Within PBEsol on r2SCAN geometries, Mo impurity in Ni2Al3 intermetallic (P-3m1) (Δμ_i ≤ 0 and vacancy E_f ≥ 0 as the only bounds on the rich limits, no limits from other compounds) (remark: the same calculation in r2SCAN missed its lab check; this route is in doubt) is found to have an equilibrium activation energy of diffusion by Ni vacancies, from its most stable site (Ni-rich) of 5.50 eV, an equilibrium activation energy of diffusion by Al vacancies, from its most stable site (Ni-rich) of 2.87 eV, an equilibrium activation energy of diffusion by Ni vacancies, from its most stable site (Al-rich) of 2.05 eV and an equilibrium activation energy of diffusion by Al vacancies, from its most stable site (Al-rich) of 4.60 eV. Within PBEsol on r2SCAN geometries, Ti impurity in nickel silicide (Ni2Si) (Pnma) (Δμ_i ≤ 0 and vacancy E_f ≥ 0 as the only bounds on the rich limits, no limits from other compounds) (remark: the same calculation in r2SCAN missed its lab check) is found to have an equilibrium activation energy of diffusion by Ni vacancies, from its most stable site (Ni-rich) of 4.26 eV and an equilibrium activation energy of diffusion by Ni vacancies, from its most stable site (Si-rich) of 1.79 eV.